## interstitially dissolved O at the [001] symmetric tilt Σ5 (210) boundary in CsCl-type NiAl, one solute atom per 0.73 nm²
r²SCAN results
remark: not checked against measurements
lowest segregation energy relative to an interstitial site in bulk NiAl (negative = favored): -2.22 eV